Computed values

DFT-HSE06 run on Ge15C (space group P1) finished: mean density of states in a window of roughly ±0.4 eV centred on EF = 0.033 states/eV per atom